Q: What does r2SCAN give for BIn3N2P2 (space group P3m1)?
A: The density is 5.417 g/cm³, the mean distance to the nearest neighbour is 2.045 Å, the lattice constant a is 3.590 Å, the lattice constant c is 12.22 Å and the mean distance from the In site to its first shell of neighbours is 2.191 Å.